Computed values

Task: estimate the r2SCAN result for cubic Ca2AuP (calcium gold phosphide) (space group Fm-3m).
Answer: orientationally averaged effective hole mass (harmonic average) 0.109 m_0, G_VRH 33.48 GPa, VRH-averaged elastic modulus E 84.52 GPa, single-crystal elastic constant C11 135.8 GPa and single-crystal elastic constant C12 20.89 GPa

Task: estimate the PBEsol result for cubic MgScPdIn intermetallic (space group F-43m).
Answer: electrical resistivity at 300 K 27 μΩ·cm

Q: What does PBEsol give for Ta3TiC2 (space group Pm)?
A: The V/N is 13 A^3/atom.

Q: What does LDA give for InGaZnO4 (space group R3m) (-1.5% uniaxial strain along [1-100])?
A: The strain energy is 1.259 meV per atom and the tension-positive uniaxial stress is -2.296 GPa.